crystal & space group & system & functional & remark & result \\
\hline
WPt5Cu4 & P4/mmm & (110) surface, 7.8 Å film & vdW-DF & - & WF 5.04 eV \\
Ag3InAl2Se6 & I-4 & - & PET-MAD-S 1.6+D3(BJ) (machine-learned potential) & - & E_form -0.65 eV/atom \\
SnAg₂Sb & P2₁/m, No. 11 & neutral Ag antisite on the Sn site (AgSn), 32-atom cell, from the pure elements & LDA & doubtful: it includes the strain energy of another functional's geometry & formation energy 0.49 eV \\
LaGe & Cmcm, No. 63 & (100) facet, 6.8 Å film & GGA-PBEsol & - & specific surface energy 1.34 J/m² \\